[PBEsol] Al (space group Fm-3m): density of states within about 0.2 eV of the Fermi level = 0.378 states/eV per atom, mean Fermi velocity = 15.03 10⁵ m/s
[PET-OMAD-S (machine-learned potential)] Co2HfSi2 (space group I4/mmm, tetragonal), +0.8% axial strain in the [001] direction: lowest optical phonon at the zone centre (negative if imaginary) = 131.6 cm⁻¹
[PBE+U] GdEu2Ni7B2 (space group P6_3/mmc, hexagonal): largest spin moment on one atom = 6.940 μB
[optB88-vdW] RuIr5 (space group C2/m, monoclinic), -1.2% axial strain in the [001] direction: theoretical band gap = 0.00 eV